DFT results

rVV10 predicts that a neutral F$_{i}$ center in Zr$_{3}$Se$_{4}$Te$_{2}$ (space group P3m1) (36-atom cell) has a density of electronic states g(E) within roughly 0.4 eV on either side of the Fermi level of 0.224 states/eV per atom.